Computed values

| formula | case | functional | remark | result |
|---|---|---|---|---|
| bare Cu(111) | In atom (bonded to 3 Cl, and to 3 Cu of the surface) of intact adsorbed InCl3, coverage 1.14 per nm² | r²SCAN on r²SCAN+rVV10 geometries | at best metastable, as a reacted form is lower | In Bader charge (ground state) 1.17 e; Bader charge on In in the core-hole state, including the charge of the hole 1.28 e; adsorbate Bader electron gain in the core-hole state (overstates charge transfer) 0.89 |
| In on Pd's site in amorphous Pd80Si20 | mean over sites | r²SCAN | a learned potential made the glass | Bader charge on the In atom 0.80 e; V_Bader(In) 14.8 Å^3; In magnetic moment 0 μB; dNN of In 2.67 Å |